First-principles data

monoclinic zirconia, Ta–O defect pair (Ta(Zr)–Oᵢ), charge -1, atom: Zr with 8 O at 2.05 to 2.40 Å, 2.3 Å from the defect / r²SCAN / ground-state partial charge on zirconium from Bader analysis: 2.66 e / change in Zr Bader charge relative to the perfect crystal: 0.00 e